Simulation summary

We ran PBE+D3 on the (010) surface of Ga3PAs2 [Imm2] (5.9 Å film) and found that its electron affinity is 4.72 eV.
As measured, KCl (Fm-3m) has an electron affinity of 0.413 eV. We ran rSCAN on the (110) surface of rock-salt KCl [Fm-3m] (8.8 Å film) and found that its electron affinity is 1.06 eV.
We ran PBE on the point defect V_S⁰ (site 1 of 3) in a sheet of Bi₂Sb₂SeS₃Te₂ (supercell size: 20 atoms) (remark: doubtful) and found that its electron affinity is 4.59 eV.
When an InScY₂N₄(112̄0) slab [R3̄m] (5.0 Å thick film) is calculated with PBEsol, the electron affinity is 2.73 eV.